{"formula": "rhombohedral Hf2IrAgSn2", "sg": "R3m, #160", "case": "under uniaxial strain of +1.6% in the [1-100] direction", "xc": "HSE06@PBE", "calculated minimum direct band gap [eV]": 1.675}
{"formula": "monoclinic ordered W0.75Mo0.25TiSi2", "sg": "Pm, #6", "case": "(010) plane strained biaxially by -0.8%", "xc": "r2SCAN meta-GGA", "density of states N(E) averaged over approximately EF ± 0.4 eV [states/eV per atom]": 0.571, "strain energy per atom [meV/atom]": 1.736, "average in-plane stress (σxx + σyy)/2 (tensile > 0) [GPa]": -2.612}
{"formula": "cubic FeF3", "sg": "Pm-3m, #221", "xc": "HSEsol", "calculated band gap [eV]": 3.4}
{"formula": "TlInSSe", "sg": "P4/mmm", "case": "+2.4% biaxial strain in the (100) plane", "xc": "PET-MAD-S 1.6 (machine-learned potential)", "strain energy per atom [meV/atom]": 6.654, "average in-plane stress (σxx + σyy)/2 (tensile > 0) [GPa]": 1.750}
{"formula": "trigonal ordered In0.25Ga0.75Te0.5Se0.5", "sg": "P3m1, #156", "xc": "PBE+D4", "E_form [eV/atom]": -0.4}
{"formula": "tetragonal BaTiO3", "xc": "r2SCAN meta-GGA", "E_form [eV/atom]": -3.5, "lab value": "formation enthalpy = -1659.8 kJ/mol (298 K)"}
{"formula": "trigonal Mn2AgF6", "sg": "P321, #150", "xc": "PBE+U", "magnetization M [μB per atom]": 1.0}
{"formula": "NiBr2", "case": "free-standing 2D crystal, uniaxially strained in-plane by +2%, normal to a shortest lattice vector", "xc": "DFT (PBEsol)", "calculated band gap [eV]": 0.6}